Calculated properties

Crystal & Space group & Functional & Reflectance (450 nm) [%] & Reflectance (550 nm) [%] & Reflectance (633 nm) [%] & Reflectance (650 nm) [%] \\
\hline
cubic MgNiRhZn & F-43m & DFT (r2SCAN) & 55 & 59 & 60 & 60 \\
monoclinic Au7Sb & C2/m & DFT (r2SCAN) & 59 & 67 & 72 & 72 \\
L21 Co2FeGa & - & DFT (r2SCAN) & 54 & 72 & 61 & 60 \\
hexagonal Hf2GeN & P63/mmc & DFT (r2SCAN) & 54 & 53 & 55 & 56 \\
rhombohedral Ca2Au15In2 & R-3m & DFT (r2SCAN) & 53 & 61 & 69 & 70 \\
tetragonal La2PdPt3Ga4 & P-4m2 & DFT (r2SCAN) & 46 & 51 & 60 & 61 \\
tetragonal Ca8In & I4/mmm & DFT (r2SCAN) & 52 & 69 & 72 & 73 \\
trigonal PdAuGe2 & P-3m1 & DFT (r2SCAN) & 67 & 73 & 72 & 72 \\
orthorhombic TaVRh & Amm2 & DFT (r2SCAN) & 59 & 60 & 60 & 61 \\
tetragonal V5Mo4Re & P4/mmm & DFT (r2SCAN) & 54 & 58 & 59 & 60 \\
YPd2Ga & P63/mmc & DFT (r2SCAN) & 37 & 47 & 67 & 68 \\
orthorhombic AuGeS & Pca21 & DFT (r2SCAN) & 43 & 52 & 53 & 53 \\